## the reactant complex of the gas-phase oxidative addition MoI4 + N2H4 → Mo(NH2)2I4, triplet
PBE0-D3(BJ)//ωB97X-D3(BJ) results
remark: not checked against measurements
H(298 K) − ΣH(free reactants, 298 K): -104.9 kJ/mol

## 1L AgBiP2Se6 (CuInP2S6 prototype), relaxed from a polar start, dipole pointing up
DFT-PBEsol results
remark: the same calculation in r2SCAN+rVV10 missed its lab check
signed offset of the mobile cation above the layer's midplane: 0.555 Å

## aqueous-phase oxidation of SiH2(SiH3)-SiH3 (a model cluster for silicon) by HO2⁻ at the Si-Si bond, 6 further explicit waters, etchant at 1 mol/L, multistep oxidation
ωB97M-V/C-PCM//B3LYP-D4 results
remark: this method missed its lab check; the change with temperature is unreliable
log10 of the Eyring rate constant per bond (s⁻¹) at 80 °C and 1 M etchant: 3.4

## Ni at the (11-23)[1-100] symmetric tilt grain boundary in hcp Ru, substituting for Ru, 3.63 solute atoms per nm²
r2SCAN + Landauer transport results
remark: this method missed its lab check on pure metals' clean boundaries; the solute changed the boundary's structure; may not be converged
increase in resistance-area product over the clean boundary: -0.030 fΩ m²
resistance-area product: 0.620 fΩ m²
mean electron reflection probability: 51.9 %
Landauer conductance divided by cross-sectional area: 0.8377 ×10¹⁵ S/m²

## β-Si3N4, Ag_i, charge 0, spin 1/2, about C3h symmetry, nucleus: N with 3 Si at 1.75 to 1.77 Å and 1 Ag at 2.53 Å, 2.53 Å from the atom with the most spin, mean of 3 alike
r2SCAN on HSE06 geometries results
remark: in a test radical the isotropic part was over 25% off the all-electron value
isotropic part of the nitrogen-14 hyperfine tensor: 15.5 MHz
dipolar hyperfine coupling T of ¹⁴N (A∥ = A_iso + 2T): 3.05 MHz

## MoO2Cl2/SiCl4/H2 thermal ALD of Mo5Si3 (dosed in that order) on Si-terminated Mo5Si3(110), doses: 10 Pa for 2 s then 100 Pa for 10 s then 100 Pa for 10 s, with 5 s purges
a mean-field microkinetic model on RPBE//rev-vdW-DF2 (worse than guessing on published processes) results
remark: this model missed its lab check; saturation is unsure, as dense layers rebuild the surface; no growth of Mo5Si3, with solid SiO2 favoured; that may be false, as this functional puts deposition too far uphill
net growth per cycle of molybdenum at a deposition temperature of 400 °C: -0.0062 atoms/nm²
net growth per cycle of silicon at a deposition temperature of 400 °C: -0.010 atoms/nm²

## H in place of one Mo atom 4.4 Å below the Mo(110) surface, H sits at the side of the vacancy, whose formation is included
BEEF-vdW on rescaled rev-vdW-DF2 geometries results
remark: the same calculation in rev-vdW-DF2 missed its lab check on pure metals
substitutional energy of H in place of Mo (H from ½ H2 gas, Mo to bulk Mo): 2.73 eV

## SiC (F-43m), under a constant hydrostatic pressure of 4 GPa, in tension along [100], other stresses relaxed, stress and strain counted from the hydrostatic state
DFT-r2SCAN results
true tensile stress at 15% strain: 58.7 GPa
true tensile stress at 17.5% strain: 67.9 GPa
true tensile stress at 20% strain: 76.5 GPa
true tensile stress at 22.5% strain: 84.2 GPa
true tensile stress at 25% strain: 91.0 GPa
true tensile stress at 27.5% strain: 96.8 GPa